[HSE06] orthorhombic Sr2IrAuIn4 in Amm2: electronic DOS in a window of about ±0.2 eV centered on the Fermi energy = 0.417 states/eV per atom
[BEEF-vdW] TiNb2V in F-43m, (110) surface, 4.5 Å film: electronic DOS in a window of about ±0.2 eV centered on the Fermi energy = 1.492 states/eV per atom, electron spin polarization in an energy window around EF = 7.23 %, maximum local spin moment = 1.272 μ_B
[PBEsol] HfPd2Sn, (110) slab, roughly 9 angstroms thick: electronic DOS in a window of about ±0.2 eV centered on the Fermi energy = 0.601 states/eV per atom
[r2SCAN] BaIrGe in P4/nmm, (100) surface, 8.4 Å film (remark: doubtful): electronic DOS in a window of about ±0.2 eV centered on the Fermi energy = 0.430 states/eV per atom
[HSE12s] Ag2Zn2Sn in P4/mbm, (100) surface, 11.8 Å film (remark: doubtful): electronic DOS in a window of about ±0.2 eV centered on the Fermi energy = 0.278 states/eV per atom
[PBEsol] tetragonal MoPd3(1 0 0) surface in I4/mmm, slab thickness = 5.7 Å: electronic DOS in a window of about ±0.2 eV centered on the Fermi energy = 1.248 states/eV per atom
[PBEsol] monoclinic Ru5Rh(1 0 0) surface in C2/m, slab thickness = 14.1 Å: electronic DOS in a window of about ±0.2 eV centered on the Fermi energy = 1.039 states/eV per atom
[PBEsol] rhombohedral VCo2Si3 in R3m: electronic DOS in a window of about ±0.2 eV centered on the Fermi energy = 0.458 states/eV per atom, Voigt–Reuss–Hill shear modulus = 85.07 GPa, VRH-averaged elastic modulus E = 223.1 GPa, elastic constant C11 = 303.6 GPa, elastic constant C12 = 150.9 GPa, elastic constant C13 = 132.7 GPa